When the reaction B-O + NH3 → B-NH2 + H-O of one molecule with one B-O bond in boron-doped amorphous silica (4 B per 15 Si, Si30B8O72 supercell) (unreacted molecule beside a typical bond of length 1.36 Å, where the B under attack has 3 O neighbors and the departing O has 1 B and 1 Si, at 143° to the bond) is calculated with r2SCAN+rVV10 (remark: the glass is a bond-switching model), the distance between the attacked B and the leaving O is 1.43 Å, the distance from the molecule-derived N to the attacked B site is 1.65 Å, the r(N_mol···H_transferred) is 1.02 Å and the distance of the transferred hydrogen atom from the leaving oxygen atom is 2.56 Å.

When the reaction B-O + H2 → B-H + H-O of one molecule with one B-O bond in BPSG (Si28B6P4O75 model, Si:B:P = 14:3:2) (in the reaction product of one representative 1.37 Å bond between the attacked B, bound to 3 O, and the leaving O, bridging 1 B and 1 Si at 138°) is calculated with r2SCAN+rVV10 (remark: the glass is a bond-switching model), the distance between the attacked B and the leaving O is 2.45 Å, the B···H separation of the attacked centre and the guest molecule's attacking atom is 1.20 Å, the distance between the molecule's attacking and transferred hydrogen atoms is 3.15 Å and the distance of the transferred hydrogen atom from the leaving oxygen atom is 0.97 Å.